formula  symmetry  case  functional  average Sc 2p3/2 binding energy (core-hole method) [eV]  maximum Sc 2p3/2 BE difference between sites [eV]
Sc12ZnN13  I4/m  element: Sc  r2SCAN, with a core hole  397.86  0.12
Sc6N7  P-3m1  element: Sc  r2SCAN, with a core hole  398.78  0.36